First-principles data

Crystal	Symmetry	Theory	Remark	ΔE$_{mix}$ vs. I-4 HgIn$_{2}$Se$_{4}$ and I-4 HgAl$_{2}$Se$_{4}$ [meV atom⁻¹]
HgAlInSe4	I-4	DFT-r2SCAN	doubtful: it includes the strain energy of another functional's geometry	-0.949